Q: What does LAK on r2SCAN geometries give for an O atom (bonded to 2 Ga and 2 Zn; 3.68 Å from the defect) at an O vacancy with one H 2.5 Å away (charge -1; as H on metal; the missing O was bonded to 2 Ga and 2 Zn; the metals nearest to the vacant site are Zn at 1.6 Å, Ga at 2.1 Å, Ga at 2.2 Å, Zn at 2.4 Å and Ga at 3.6 Å) in a-GaZnO (Ga:Zn = 2:1) (remark: such values missed their lab check; a learned potential made the glass; metals trap two of the electrons)?
A: The quadrupole coupling C_Q of ¹⁷O is -1.95 MHz.

Q: What does HSE06 on r2SCAN geometries give for an O atom (bonded to 2 In and 1 Ga; 3.16 Å from the defect) at an O vacancy holding one H (charge -1; as H on metal; the missing O was bonded to 3 In and 1 Zn; nearest metals In at 1.9 Å, Zn at 2.2 Å, In at 2.3 Å, In at 2.5 Å and Ga at 3.2 Å) in amorphous InGaZnO_x (In/Ga/Zn molar ratio 4/1/1) (remark: such values missed their lab check; a learned potential made the glass; it may ionize in a larger cell; metals trap two of the electrons, and in HSE06 such forms are almost never as stable as charge +1)?
A: The quadrupole coupling C_Q of ¹⁷O is 4.13 MHz.

Task: estimate the HSE06 on r2SCAN geometries result for an O atom (bonded to 3 In and 1 Zn at 2.06 to 2.22 Å) in a-InZnO (In:Zn = 1:1) (defect-free, quenched sample 6) (remark: such values missed their lab check; a learned potential made the glass).
Answer: quadrupole coupling C_Q of ¹⁷O -1.76 MHz

Task: estimate the r2SCAN meta-GGA result for an O atom (bonded to 2 In and 2 Zn; 2.59 Å from the defect) at an O vacancy holding one H (charge -1; as H on metal; the missing O was bonded to 1 Ga and 3 Zn; nearest metals Ga at 1.8 Å, Zn at 2.0 Å, Zn at 2.0 Å, Zn at 2.6 Å and In at 3.3 Å) in amorphous InGaZnO_x (In/Ga/Zn molar ratio 1/3/6) (remark: such values missed their lab check; a learned potential made the glass; it may ionize in a larger cell; metals trap two of the electrons, and in HSE06 such forms are almost never as stable as charge +1; the sign means little, as η is near 1).
Answer: quadrupole coupling C_Q of ¹⁷O 2.02 MHz and field-gradient asymmetry η 0.97

Q: What does r2SCAN meta-GGA give for an O atom (bonded to 1 In and 2 Ga at 1.86 to 2.11 Å) in a-InGaO (In:Ga = 1:5) (defect-free, quenched sample 6) (remark: such values missed their lab check; a learned potential made the glass)?
A: The quadrupole coupling C_Q of ¹⁷O is 5.70 MHz and the field-gradient asymmetry η is 0.52.

Q: What does r2SCAN meta-GGA give for an O atom (bonded to 1 Ga and 2 Zn at 1.82 to 1.99 Å) in a-GaZnO (Ga:Zn = 1:2) (defect-free, quenched sample 6) (remark: such values missed their lab check; a learned potential made the glass)?
A: The quadrupole coupling C_Q of ¹⁷O is 4.33 MHz and the field-gradient asymmetry η is 0.84.

Q: What does r2SCAN meta-GGA give for an O atom (bonded to 2 Ga and 1 Zn; 2.42 Å from the defect) at interstitial H (charge +1; as a hydroxyl; nearest metals Ga at 2.4 Å, Zn at 2.7 Å, Ga at 2.8 Å, Zn at 2.8 Å and Ga at 3.4 Å) in amorphous Ga-Zn oxide (Ga:Zn = 1:1) (remark: such values missed their lab check; a learned potential made the glass)?
A: The quadrupole coupling C_Q of ¹⁷O is 4.95 MHz and the field-gradient asymmetry η is 0.20.

Task: estimate the HSE06 on r2SCAN geometries result for an O atom (bonded to 3 Ga; 3.59 Å from the defect) at interstitial H (charge +1; as a hydroxyl; nearest metals Ga at 2.3 Å, Ga at 2.3 Å, Ga at 2.5 Å, Ga at 3.3 Å and Ga at 3.3 Å) in a-GaZnO (Ga:Zn = 5:1) (remark: such values missed their lab check; a learned potential made the glass).
Answer: quadrupole coupling C_Q of ¹⁷O 5.58 MHz

Q: What does r2SCAN meta-GGA give for an O atom (bonded to 1 In, 1 Ga and 1 Zn at 1.82 to 2.19 Å) in amorphous InGaZnO_x (In/Ga/Zn molar ratio 1/4/1) (defect-free, quenched sample 6) (remark: such values missed their lab check; a learned potential made the glass)?
A: The quadrupole coupling C_Q of ¹⁷O is 4.20 MHz and the field-gradient asymmetry η is 0.57.

Task: estimate the HSE06 on r2SCAN geometries result for an O atom (bonded to 1 In, 1 Ga and 1 Zn; 2.77 Å from the defect) at an O vacancy holding two H (charge 0; as two H on metals; the missing O was bonded to 1 In and 2 Ga; nearest metals Ga at 2.0 Å, In at 2.1 Å, Ga at 2.5 Å, In at 3.0 Å and Ga at 3.4 Å) in amorphous InGaZnO_x (In/Ga/Zn molar ratio 2/3/1) (remark: such values missed their lab check; a learned potential made the glass).
Answer: quadrupole coupling C_Q of ¹⁷O 3.40 MHz

Task: estimate the r2SCAN meta-GGA result for an O atom (bonded to 4 In at 2.14 to 2.33 Å) in amorphous In-Ga-Zn oxide (In:Ga:Zn = 3:2:1) (defect-free, quenched sample 7) (remark: such values missed their lab check; a learned potential made the glass).
Answer: quadrupole coupling C_Q of ¹⁷O 2.16 MHz and field-gradient asymmetry η 0.87

Q: What does r2SCAN meta-GGA give for an O atom (of a hydroxyl; neighbours In at 2.32 Å (which has 6 O), In at 2.34 Å (5 O), In at 2.35 Å (6 O); H at 0.989 Å; 0.99 Å from the defect) at interstitial H (charge +1; as a hydroxyl; nearest metals In at 2.7 Å, Zn at 2.9 Å, In at 3.0 Å, Zn at 3.0 Å and In at 3.0 Å) in amorphous InGaZnO_x (In/Ga/Zn molar ratio 2/2/1) (remark: such values missed their lab check; a learned potential made the glass; includes a lasting rearrangement of the glass)?
A: The quadrupole coupling C_Q of ¹⁷O is -4.42 MHz and the field-gradient asymmetry η is 0.44.

Task: estimate the HSE06 on r2SCAN geometries result for an O atom (neighbours Ga at 1.90 Å (which has 4 O), Zn at 2.04 Å (4 O), Zn at 2.19 Å (4 O), In at 2.21 Å (5 O); 2.19 Å from the defect) at an O vacancy (charge 0; the missing O was bonded to 3 In and 1 Zn; nearest metals In at 2.2 Å, In at 2.3 Å, Zn at 2.4 Å, Zn at 3.2 Å and Zn at 3.2 Å) in amorphous InGaZnO_x (In/Ga/Zn molar ratio 2/1/3) (remark: such values missed their lab check; a learned potential made the glass; it may ionize in a larger cell; includes a lasting rearrangement of the glass).
Answer: quadrupole coupling C_Q of ¹⁷O -2.55 MHz and field-gradient asymmetry η 0.86

Task: estimate the LAK on r2SCAN geometries result for an O atom (bonded to 3 Ga; to 4 Ga without the defect; 3.41 Å from the defect) at interstitial H (charge -1; as a hydroxyl; nearest metals Ga at 2.5 Å, Ga at 2.5 Å, Ga at 2.7 Å, Ga at 2.9 Å and Ga at 3.1 Å) in amorphous-phase Ga2O3 (remark: such values missed their lab check; a learned potential made the glass; metals trap two of the electrons).
Answer: quadrupole coupling C_Q of ¹⁷O 5.34 MHz

Q: What does HSE06 on r2SCAN geometries give for an O atom (bonded to 3 In and 1 Zn at 2.07 to 2.46 Å) in a-InZnO (In:Zn = 5:1) (defect-free, quenched sample 3) (remark: such values missed their lab check; a learned potential made the glass; the sign means little, as η is near 1)?
A: The quadrupole coupling C_Q of ¹⁷O is -3.40 MHz.

Q: What does r2SCAN meta-GGA give for an O atom (bonded to 2 In, 1 Ga and 1 Zn; 3.07 Å from the defect) at an O vacancy with one H 2.1 Å away (charge -1; as H on metal; the missing O was bonded to 2 In, 1 Ga and 1 Zn; the metals nearest to the vacant site are In at 1.3 Å, In at 2.1 Å, Ga at 2.3 Å, Zn at 2.7 Å and Ga at 3.4 Å) in amorphous InGaZnO4 (cooled at 3 K/ps) (remark: such values missed their lab check; a learned potential made the glass; metals trap two of the electrons, and in HSE06 such forms are almost never as stable as charge +1)?
A: The quadrupole coupling C_Q of ¹⁷O is -2.94 MHz and the field-gradient asymmetry η is 0.84.

Q: What does LAK on r2SCAN geometries give for an O atom (bonded to 3 In; 3.19 Å from the defect) at an O vacancy with one H 3.2 Å away (charge -1; as H on metal; the missing O was bonded to 1 In and 2 Ga; the metals nearest to the vacant site are In at 1.7 Å, Ga at 1.7 Å, Ga at 2.2 Å, Ga at 2.6 Å and Ga at 3.5 Å) in amorphous In-Ga oxide (In:Ga = 1:1) (remark: such values missed their lab check; a learned potential made the glass; metals trap two of the electrons, and in HSE06 such forms are almost never as stable as charge +1; includes a lasting rearrangement of the glass)?
A: The quadrupole coupling C_Q of ¹⁷O is 5.26 MHz.

Task: estimate the HSE06 on r2SCAN geometries result for an O atom (bonded to 2 In and 2 Zn; 3.80 Å from the defect) at interstitial H (charge -1; as a hydroxyl; nearest metals Zn at 2.1 Å, Zn at 2.4 Å, In at 2.7 Å, In at 2.8 Å and In at 2.9 Å) in amorphous In-Zn oxide (In:Zn = 2:1) (remark: such values missed their lab check; a learned potential made the glass; it may ionize in a larger cell; metals trap two of the electrons, and in HSE06 such forms are almost never as stable as charge +1).
Answer: quadrupole coupling C_Q of ¹⁷O 2.13 MHz

Q: What does LAK on r2SCAN geometries give for an O atom (bonded to 3 In and 1 Ga; 3.61 Å from the defect) at interstitial H (charge +1; as a hydroxyl; nearest metals Ga at 2.4 Å, In at 2.6 Å, Ga at 2.9 Å, In at 2.9 Å and In at 3.1 Å) in a-InGaO (In:Ga = 2:1) (remark: such values missed their lab check; a learned potential made the glass)?
A: The quadrupole coupling C_Q of ¹⁷O is 2.60 MHz.

Q: What does r2SCAN meta-GGA give for an O atom (bonded to 2 In and 2 Ga; 2.89 Å from the defect) at interstitial H (charge +1; as a hydroxyl; nearest metals Ga at 2.3 Å, In at 2.4 Å, In at 2.6 Å, Ga at 2.7 Å and In at 2.9 Å) in a-InGaO (In:Ga = 1:2) (remark: such values missed their lab check; a learned potential made the glass)?
A: The quadrupole coupling C_Q of ¹⁷O is 2.20 MHz and the field-gradient asymmetry η is 0.80.

Task: estimate the r2SCAN meta-GGA result for an O atom (bonded to 3 In; 3.10 Å from the defect) at interstitial H (charge +1; as a hydroxyl; nearest metals In at 2.8 Å, Zn at 2.8 Å, In at 2.9 Å, Ga at 3.4 Å and In at 3.7 Å) in amorphous InGaZnO_x (In/Ga/Zn molar ratio 10/1/1) (remark: such values missed their lab check; a learned potential made the glass; includes a lasting rearrangement of the glass; the sign means little, as η is near 1).
Answer: quadrupole coupling C_Q of ¹⁷O 4.78 MHz and field-gradient asymmetry η 0.93

Q: What does LAK on r2SCAN geometries give for an O atom (bonded to 3 In and 1 Zn; 3.58 Å from the defect) at interstitial H (charge -1; as H on metal; nearest metals In at 1.8 Å, Zn at 2.7 Å, In at 2.8 Å, Zn at 2.9 Å and Zn at 2.9 Å) in a-InZnO (In:Zn = 1:5) (remark: such values missed their lab check; a learned potential made the glass; usually not the lowest form at this charge; includes a lasting rearrangement of the glass)?
A: The quadrupole coupling C_Q of ¹⁷O is 2.51 MHz.

Q: What does HSE06 on r2SCAN geometries give for an O atom (bonded to 3 Ga at 1.83 to 2.03 Å) in amorphous In-Ga-Zn oxide (In:Ga:Zn = 1:2:1) (defect-free, quenched sample 8) (remark: such values missed their lab check; a learned potential made the glass)?
A: The quadrupole coupling C_Q of ¹⁷O is 6.02 MHz.

Task: estimate the r2SCAN meta-GGA result for an O atom (bonded to 4 In at 2.13 to 2.35 Å) in amorphous In2O3 (defect-free, quenched sample 5) (remark: such values missed their lab check; a learned potential made the glass).
Answer: quadrupole coupling C_Q of ¹⁷O -1.39 MHz and field-gradient asymmetry η 0.71

Q: What does LAK on r2SCAN geometries give for an O atom (neighbours In at 2.12 Å (which has 5 O), In at 2.12 Å (6 O), In at 2.18 Å (5 O); 2.54 Å from the defect) at an O vacancy holding one H (charge +1; as H on metal; the missing O was bonded to 3 In and 1 Ga; nearest metals Ga at 2.0 Å, In at 2.1 Å, In at 2.2 Å, In at 2.4 Å and In at 3.6 Å) in a-InGaO (In:Ga = 3:1) (remark: such values missed their lab check; a learned potential made the glass)?
A: The quadrupole coupling C_Q of ¹⁷O is 4.75 MHz and the field-gradient asymmetry η is 0.81.

Q: What does HSE06 on r2SCAN geometries give for an O atom (bonded to 1 In and 3 Zn; 3.64 Å from the defect) at an O vacancy holding one H (charge +1; as H on metal; the missing O was bonded to 1 In and 3 Zn; nearest metals Zn at 1.9 Å, Zn at 1.9 Å, In at 2.4 Å, Zn at 2.8 Å and In at 3.0 Å) in a-InZnO (In:Zn = 1:2) (remark: such values missed their lab check; a learned potential made the glass; includes a lasting rearrangement of the glass)?
A: The quadrupole coupling C_Q of ¹⁷O is -1.92 MHz.

Q: What does r2SCAN meta-GGA give for an O atom (of a hydroxyl; neighbours Zn at 1.97 Å (which has 4 O), Zn at 2.07 Å (4 O), In at 2.27 Å (5 O); H at 0.969 Å; 0.97 Å from the defect) at interstitial H (charge +1; as a hydroxyl; nearest metals Zn at 2.4 Å, Zn at 2.5 Å, Zn at 2.7 Å, In at 2.8 Å and Zn at 3.0 Å) in a-InZnO (In:Zn = 1:3) (remark: such values missed their lab check; a learned potential made the glass)?
A: The quadrupole coupling C_Q of ¹⁷O is -6.65 MHz and the field-gradient asymmetry η is 0.21.

Task: estimate the LAK on r2SCAN geometries result for an O atom (bonded to 1 In and 2 Ga; 3.44 Å from the defect) at interstitial H (charge +1; as a hydroxyl; nearest metals In at 2.5 Å, Ga at 2.6 Å, Zn at 2.6 Å, In at 2.6 Å and In at 2.7 Å) in amorphous InGaZnO_x (In/Ga/Zn molar ratio 3/1/1) (remark: such values missed their lab check; a learned potential made the glass).
Answer: quadrupole coupling C_Q of ¹⁷O 5.01 MHz

Task: estimate the r2SCAN meta-GGA result for an O atom (bonded to 2 In, 1 Ga and 1 Zn; 3.52 Å from the defect) at interstitial H (charge -1; as H on metal; nearest metals Ga at 1.6 Å, Ga at 1.9 Å, Zn at 3.1 Å, In at 3.1 Å and Ga at 3.4 Å) in amorphous InGaZnO_x (In/Ga/Zn molar ratio 2/1/2) (remark: such values missed their lab check; a learned potential made the glass; usually not the lowest form at this charge; includes a lasting rearrangement of the glass).
Answer: quadrupole coupling C_Q of ¹⁷O 2.54 MHz and field-gradient asymmetry η 0.88